Computed values

| Formula | Case | Theory | Remark | Result |
|---|---|---|---|---|
| H-covered Ge(110) | reaction Ge2H6(g) + H* → GeH3* + GeH4(g) (exchange with a surface group; the molecule's Ge atom gives one of its own H atoms to the leaving group, and takes the surface's) at a surface Ge atom, 1.36 nm² supercell | r2SCAN+rVV10 | - | Ge-Ge internuclear distance across the new bond in the optimized product structure 2.43 Å; d_Ge-H (new bond, final state) 1.52 Å |
| hydrogen-passivated Si₀.₅Ge₀.₅(100)-(2×1) surface with a single H on every dimer atom | reaction Ge2H6 → GeH2(GeH3)* + H* (opening one of the surface's Si-Ge bonds), surface cell area 1.22 nm² | r2SCAN+rVV10 | one random arrangement of the alloy | length of the new Ge-Ge bond in the product 2.42 Å; r(H–Si) for the bond formed, product structure 1.49 Å |